DFT results

Compound	Symmetry	Method	Energy of mixing from Ag and Co in the Fm-3m structure [meV/atom]	Poisson's ratio (Hill average)	Longitudinal speed of sound in a polycrystal [km/s]	Transverse speed of sound in a polycrystal [km/s]	Elastic Debye temperature [K]
Co3Ag	Pm-3m	DFT-PBE	340.3	0.297	5.415	2.911	415.5